At the r2SCAN level, diffusion of the pair of substitutional P and a vacancy on Si sites along the (110) twin boundary in MnP-type NiSi (remark: not checked against measurements) shows a segregation energy referenced to the identical defect in bulk NiSi (negative values favor segregation) of -0.73 eV.